DFT results

Q: What does DFT-r2SCAN give for a (112̄0)-oriented Hf₃NbC₂Si₂ surface (space group P3m1) (8.0 Å thin film)?
A: The mean distance to the nearest neighbour is 2.255 Å, the distance between the film's outermost nuclei is 6.579 Å and the shortest distance between two atoms is 2.052 Å.

Task: estimate the DFT-r2SCAN result for a (010)-oriented ScTi₂N₂ surface (space group Immm) (4.1 Å thin film).
Answer: mean distance to the nearest neighbour 2.095 Å, distance between the film's outermost nuclei 2.211 Å and shortest distance between two atoms 2.042 Å